First-principles data

monoclinic In2 N4 Sc1 Y1 in P2/m, point defect Pb_Sc, 1 in 4 | r²SCAN | substitution energy: 6.45 eV
monoclinic Ag1 O2 Pd1 in C2/m, neutral point defect V_Pd (4-fold site), 24-atom cell | PBEsol (remark: doubtful: the moment doesn't fit the electron count, so bands are partly filled on this k-mesh) | net spin moment of the cell: 0.531 μB | largest spin moment on one atom: 0.075 μB
monoclinic Ge3 Pb5 Sc4 in Cm | PBEsol | mean distance from Ge to its 8 nearest neighbours: 3.036 Å | mean distance from Pb to its 8 nearest neighbours: 3.066 Å
Cu2 Y3 Zn4, (001) slab, about 8 Å thick (on the ordered crystal's own axes), with Lu for the outermost Y | r²SCAN | work function: 3.85 eV
trigonal S6 Sn2 Ti1 in P-31m, atomically thin sheet, 1 layer | v2-sregTM | ionization energy: 6.91 eV
tetragonal Pd3 V2 in I4/mmm, point defect Co_Pd (next to 4 Pd and 8 V), 1 in 15 | MACE-MPA-0 (machine-learned potential) | substitution energy: 0.17 eV
orthorhombic Al1 Nd2 Ni2 in Immm | r²SCAN | net moment: 1.32 μB/atom
orthorhombic Fe1 Nb8 in Fmmm, (010) surface, 4.8 Å film | HSE06 | work function: 3.85 eV